DFT results

- WNbC₂ (tungsten niobium carbide) [Pmm2, No. 25], on the lattice of WVC2: PW91 density of states within about 0.2 eV of the Fermi level 0.528 states/eV per atom, mean Fermi velocity 4.170 10⁵ m/s
- TiNbRu2 [Fm-3m]: DFT (r2SCAN) (remark: doubtful) density of states within about 0.2 eV of the Fermi level 0.751 states/eV per atom